Computed values

HISS predicts that Sr2Co3O5 in Immm (remark: doubtful: it relaxed to a cell whose proportions differ from the given one's by over 8%) has a calculated bandgap energy of 2.46 eV. DFT-HSE06 predicts that Na3BiS4 in I-42m has a calculated bandgap energy of 2.40 eV. When BaTiO3 (P4mm) is measured, the band gap is 3.3 eV (n-type). DFT-HSE06 predicts that rhombohedral BaTiO3 in R3m (+1.6% biaxial strain in the (0001) plane) has a calculated bandgap energy of 4.06 eV. As measured, Mo2N (phase not stated) at ambient pressure has a band gap of 0 eV (a metal, no gap). HISS+SOC predicts that Mo2N (dimolybdenum nitride) in R-3m (pressure: 8 GPa) has a calculated bandgap energy of 0.00 eV. TASK gives Cr4SeS7 in Cm (remark: doubtful: a missing or small moment may come from starting with too little spin, or none) a calculated bandgap energy of 0.37 eV. DFT-HSE06 predicts that MgZn4SeTe4 in Imm2 has a calculated bandgap energy of 2.26 eV. DFT-HSE06 gives CsKAg2Te2 in P-3m1 a calculated bandgap energy of 1.34 eV. DFT-PBEsol predicts that Ra2LaSbO6 in R-3 has a calculated bandgap energy of 3.86 eV. rev-vdW-DF2 predicts that Mg3Pt6CoNi2 in C2/m has a calculated bandgap energy of 0.00 eV. r2SCAN+SOC predicts that TiRuGa in Imma has a calculated bandgap energy of 0.00 eV. DFT-HSE06 gives ZnCd3Se4 in P-43m a calculated bandgap energy of 1.63 eV. optB88-vdW gives TiWS2Te2 in P3m1 a calculated bandgap energy of 0.00 eV. DD-RSH-CAM gives SrMgAlNbO6 in F-43m a calculated bandgap energy of 4.42 eV. DFT-HSE06 predicts that Li2TaNbO6 in Amm2 (+1% biaxial strain in the (001) plane) has a calculated bandgap energy of 5.06 eV. AM05 gives Al4P3Sb in Amm2 (+2% uniaxial strain along [100]) a calculated bandgap energy of 0.58 eV. OFR2 gives AsOBr in P4/nmm a calculated bandgap energy of 1.46 eV. vdW-DF2 gives Nb3CN2 in Amm2 a calculated bandgap energy of 0.00 eV. DFT-HSE06 gives Mg3ZnTe4 in P-43m a calculated bandgap energy of 2.75 eV. Experimentally, HgSe (F-43m) has a band gap of 0.0 eV (zero-gap material). DFT-PBEsol gives wurtzite mercury(II) selenide in P6_3mc a calculated bandgap energy of 0.00 eV. DD-RSH-CAM gives AlBN2 in R3m a calculated bandgap energy of 5.04 eV. In the lab, unstrained SrHfO3 (cubic perovskite, Pm-3m) shows a band gap of 6.1 eV. DFT-r2SCAN predicts that tetragonal perovskite strontium hafnium oxide (+2% (001) biaxial strain) has a calculated bandgap energy of 4.60 eV. DFT-PBEsol gives Ba2ZnO3 in Immm a calculated bandgap energy of 0.86 eV. DFT-HSE06 predicts that K2PtS2 in Cmc2_1 has a calculated bandgap energy of 2.45 eV. DFT-HSE06 predicts that Ge2Sn4Se5Te in P3m1 (-1% (11-20) biaxial strain) has a calculated bandgap energy of 0.39 eV. DFT-HSE06 gives Sr2Si2As3P in C2 a calculated bandgap energy of 1.59 eV. Experimentally, BaSe (NaCl type, Fm-3m) has a band gap of 3.42 eV (single crystal, 2 K, indirect, X conduction band to Gamma valence band). GW (G0W0 from HSE06) predicts that BaSe (barium monoselenide) in R3m has a calculated bandgap energy of 3.54 eV. DFT-r2SCAN predicts that Zn2HgGe3As6 in C2 has a calculated bandgap energy of 0.00 eV. WC gives Li2YSbTe2Se2 in P2/m a calculated bandgap energy of 0.64 eV. DFT-r2SCAN predicts that Mg3Sc3Zn2Al in P-62m (on the lattice of Mg3Y3Zn2Al) has a calculated bandgap energy of 0.00 eV. CAM-B3LYP gives TlNbO3 (thallium metaniobate) in P4mm a calculated bandgap energy of 5.95 eV. PBEsol+DMFT predicts that ZrTi2S2Se4 in C2/m has a calculated bandgap energy of 0.00 eV. DFT-r2SCAN predicts that Sr2NiAuN in P4/mmm has a calculated bandgap energy of 0.00 eV.